First-principles data

According to hybrid DFT (HSE06), O_i in a-InGaZnO4 (site giving a peroxo group in the 0 state, bound through one O to two Ga at 1.95 and 2.16 Å and through the other to Zn at 1.99 Å and Ga at 2.03 Å, EF at the CB edge, μ_O taken from ½O2) (remark: a learned potential made the glass; not checked against measurements, and a related check on crystals missed; one site in one model; includes a lasting rearrangement of the glass) has an energy required to form the defect in charge state -2 of -0.61 eV.
According to rev-vdW-DF2//r2SCAN+rVV10, the reaction O-H* + HfI4 → O-HfI3* + HI at a full inhibitor layer of butylphosphonic acid (bound by BuPO3H2 + OH* → PC4H10O3* + H2O; 3.4 per nm²), less one molecule per cell, on a-SiO2 with an OH site density of 4.1 sites/nm² (lateral cell area: 1.45 nm²) (remark: not checked against measurements; one patch of a glass that a learned potential made; the slab has a lower form) has a ΔEr for forming the adsorbed products from the non-interacting reactants of -0.36 eV.